{"compound": "an extra Hf atom in hydrogenated amorphous silicon nitride (SiN:H) with 20% H", "system": "charge 0, mean over cells' lowest sites", "method": "PBEsol on r2SCAN geometries", "remark": "not checked against measurements; the glass is a bond-switching model; the glass settled further in some cells", "solution energy (against bulk Hf) [eV]": -0.63, "solution energy (against a free Hf atom) [eV]": -7.69}
{"compound": "AlRh", "space_group": "Pm3̄m, no. 221", "system": "substitutional Cr on the Al site", "method": "RPBE on r2SCAN geometries", "remark": "not checked against measurements", "solution energy (against bulk Cr and bulk Al) [eV]": 1.88}
{"compound": "AlV₂C", "space_group": "P6₃/mmc, no. 194", "system": "Li interstitial", "method": "RPBE on r2SCAN geometries", "remark": "not checked against measurements", "solution energy (against bulk Li) [eV]": 2.60}
{"compound": "Ti_i in amorphous W₅₀Si₂₀N₃₀", "system": "relaxed from the largest voids, mean over sites", "method": "r2SCAN meta-GGA", "remark": "not checked against measurements; a learned potential made the glass; the glass settled further at some sites", "solution energy (against bulk Ti) [eV]": -1.42}
{"compound": "one extra W atom in phosphosilicate glass whose P:Si atomic ratio is 1:8", "system": "charge +3, Fermi level at mid-gap, mean over cells' lowest sites", "method": "r2SCAN meta-GGA", "remark": "not checked against measurements; the glass is a bond-switching model", "solution energy (against bulk W) [eV]": 8.07, "solution energy (against a free W atom) [eV]": 0.14}
{"compound": "MoC", "space_group": "P6̄m2, no. 187", "system": "substitutional Ga on the Mo site", "method": "RPBE on r2SCAN geometries", "remark": "not checked against measurements", "solution energy (against bulk Ga and bulk Mo) [eV]": 4.11}
{"compound": "VN", "space_group": "P-6m2", "system": "interstitial Si", "method": "PBEsol on r2SCAN geometries", "remark": "not checked against measurements", "solution energy (against bulk Si) [eV]": 8.06}
{"compound": "SiO₂ (amorphous, ordinary density, from bond switching)", "system": "one Cl2 molecule, at one cell's lowest site, centred 2.88 Å from the nearest atom of the undisturbed glass, closest contact Cl to O 3.10 Å", "method": "r2SCAN+rVV10", "remark": "not checked against measurements; the glass is a bond-switching model", "solution energy (from the free gas, negative if bound) [eV]": -0.50, "zero-point correction to the solution energy [eV]": 0.02}
{"compound": "Mo₂C", "space_group": "Pbcn, no. 60", "system": "substitutional Fe on the Mo site", "method": "PBEsol on r2SCAN geometries", "remark": "not checked against measurements", "solution energy (against bulk Fe and bulk Mo) [eV]": 0.93}
{"compound": "amorphous SiO₂ (densified) containing one interstitial Ir atom", "system": "charge +3, Fermi level at mid-gap, mean over cells' lowest sites", "method": "r2SCAN meta-GGA", "remark": "not checked against measurements; the glass is a bond-switching model", "solution energy (against bulk Ir) [eV]": 10.31, "solution energy (against a free Ir atom) [eV]": 3.20}
{"compound": "IrO2", "space_group": "P42/mnm", "system": "Os on O's site", "method": "r2SCAN meta-GGA", "remark": "not checked against measurements", "solution energy (against bulk Os and O2) [eV]": 7.31}
{"compound": "Pd₂Si", "space_group": "P6̄2m, no. 189", "system": "substitutional Zr on the Pd site, the lowest of the inequivalent sites", "method": "RPBE on r2SCAN geometries", "remark": "not checked against measurements; the whole cell distorts, so it may depend on the cell's size", "solution energy (against bulk Zr and bulk Pd) [eV]": -0.33}
{"compound": "ScAl", "space_group": "Pm-3m", "system": "Sb on Al's site, rich limits set by the pure elements or spontaneous vacancies, ignoring other compounds", "method": "PBEsol on r2SCAN geometries", "remark": "not checked against measurements", "solution energy (Sc-rich, Sb from bulk Sb) [eV]": -0.80, "solution energy (Al-rich, Sb from bulk Sb) [eV]": 0.13}
{"compound": "Ti2CN", "space_group": "I41/amd", "system": "Be on C's site, an ordered alloy", "method": "PBEsol on r2SCAN geometries", "remark": "not checked against measurements", "solution energy (against bulk Be and diamond) [eV]": 3.02}
{"compound": "TiAl", "space_group": "P4/mmm", "system": "Br trapped at a vacancy of Al, Br next to 8 Ti and 4 Al, including the vacancy's formation, Br taken from HBr with release of H2, removed Al referred to the pure element", "method": "PBEsol on rescaled r2SCAN geometries", "remark": "not checked against measurements; run without spin, though r2SCAN would give the crystal moments", "solution energy (without zero-point energy) [eV]": 2.29, "solution energy (with zero-point energy from r2SCAN) [eV]": 2.28}
{"compound": "Al₃Ru₂", "space_group": "I4/mmm, no. 139", "system": "substitutional Cu on the Ru site, rich limits set by the pure elements or spontaneous vacancies, ignoring other compounds", "method": "PBEsol on r2SCAN geometries", "remark": "not checked against measurements", "solution energy (Ru-rich, Cu from bulk Cu) [eV]": 1.07, "solution energy (Al-rich, Cu from bulk Cu) [eV]": -0.61}
{"compound": "NbSi₂", "space_group": "P6₂22, no. 180", "system": "Fe interstitial", "method": "optB86b-vdW on r2SCAN geometries", "remark": "not checked against measurements", "solution energy (against bulk Fe) [eV]": 1.32}
{"compound": "Ti₃SiC₂", "space_group": "P6₃/mmc, no. 194", "system": "In interstitial", "method": "optB86b-vdW on r2SCAN geometries", "remark": "not checked against measurements; it pushes an atom of Si off its site", "solution energy (against bulk In) [eV]": 2.08}
{"compound": "MoSi2", "space_group": "I4/mmm", "system": "interstitial O, most stable site, O next to 2 Si and 2 Mo, O taken from O2 gas", "method": "r2SCAN meta-GGA", "remark": "not checked against measurements", "solution energy (without zero-point energy) [eV]": 1.17, "solution energy (with zero-point energy) [eV]": 1.22}
{"compound": "AlRu", "space_group": "Pm3̄m, no. 221", "system": "bromine trapped by the ruthenium vacancy, Br next to 8 Al and 6 Ru, including the vacancy's formation, Br taken from HBr with release of H2, removed Ru referred to the pure element", "method": "RPBE on rescaled r2SCAN geometries", "remark": "not checked against measurements", "solution energy (without zero-point energy) [eV]": 4.12, "solution energy (with zero-point energy from r2SCAN) [eV]": 4.11}
{"compound": "NbAl3", "space_group": "I4/mmm", "system": "Ni on Al's site, the lowest of the inequivalent sites", "method": "PBEsol on r2SCAN geometries", "remark": "not checked against measurements", "solution energy (against bulk Ni and bulk Al) [eV]": 0.37}
{"compound": "TiN", "space_group": "Fm-3m", "system": "Nb on Ti's site", "method": "PBEsol on r2SCAN geometries", "remark": "not checked against measurements", "solution energy (against bulk Nb and bulk Ti) [eV]": 1.52}
{"compound": "AlTa₂C", "space_group": "P6₃/mmc, no. 194", "system": "substitutional Ca on the Al site", "method": "r2SCAN meta-GGA", "remark": "not checked against measurements", "solution energy (against bulk Ca and bulk Al) [eV]": 2.73}
{"compound": "TiSi₂", "space_group": "Cmcm, no. 63", "system": "substitutional Os on the Ti site", "method": "optB86b-vdW on r2SCAN geometries", "remark": "not checked against measurements", "solution energy (against bulk Os and bulk Ti) [eV]": 2.78}
{"compound": "amorphous SiO₂ (densified) containing one interstitial Mo atom", "system": "charge 0, mean over cells' lowest sites", "method": "HSE06 on r2SCAN geometries", "remark": "not checked against measurements; the glass is a bond-switching model", "solution energy (against a free Mo atom) [eV]": -0.71}
{"compound": "ZrSi₂", "space_group": "Cmcm, no. 63", "system": "substitutional Na on the Zr site, rich limits set by the pure elements or spontaneous vacancies, ignoring other compounds", "method": "optB86b-vdW on r2SCAN geometries", "remark": "not checked against measurements", "solution energy (Zr-rich, Na from bulk Na) [eV]": 3.27, "solution energy (Si-rich, Na from bulk Na) [eV]": 1.26}
{"compound": "ZrC", "space_group": "Fm3̄m, no. 225", "system": "substitutional Ir on the Zr site, rich limits set by the pure elements or spontaneous vacancies, ignoring other compounds", "method": "RPBE on r2SCAN geometries", "remark": "not checked against measurements", "solution energy (Zr-rich, Ir from bulk Ir) [eV]": 3.41, "solution energy (C-rich, Ir from bulk Ir) [eV]": 2.53}
{"compound": "amorphous phase of MgAl₂O₄", "system": "one H2 molecule, at one cell's lowest site, centred 2.65 Å from the nearest atom of the undisturbed glass, closest contact H to O 2.46 Å", "method": "r2SCAN on r2SCAN+rVV10 geometries", "remark": "not checked against measurements; a learned potential made the glass", "solution energy (from the free gas, negative if bound) [eV]": 0.08}
{"compound": "MoP", "space_group": "P6̄m2, no. 187", "system": "Si interstitial", "method": "PBEsol on r2SCAN geometries", "remark": "not checked against measurements", "solution energy (against bulk Si) [eV]": 4.64}
{"compound": "PtAl2", "space_group": "Fm-3m", "system": "Ar trapped at a vacancy of Pt, Ar next to 8 Al, including the vacancy's formation, Ar taken from Ar gas, removed Pt referred to the pure element", "method": "RPBE on rescaled r2SCAN geometries", "remark": "not checked against measurements", "solution energy (without zero-point energy) [eV]": 6.42, "solution energy (with zero-point energy from r2SCAN) [eV]": 6.44}
{"compound": "Ni2Al3", "space_group": "P-3m1", "system": "interstitial I, most stable site, I taken from I2 gas", "method": "RPBE on rescaled r2SCAN geometries", "remark": "not checked against measurements; the lowest interstitial has a host atom off its site, which may take a high barrier to reach; in the undisturbed crystal it would dissolve less, bind to vacancies much more strongly and perhaps move faster", "solution energy (without zero-point energy) [eV]": 4.38, "solution energy (with zero-point energy from r2SCAN) [eV]": 4.39}
{"compound": "TiRu", "space_group": "Pm3̄m, no. 221", "system": "substitutional Ca on the Ti site", "method": "PBEsol on r2SCAN geometries", "remark": "not checked against measurements; may not be converged with the cell's size", "solution energy (against bulk Ca and bulk Ti) [eV]": 2.81}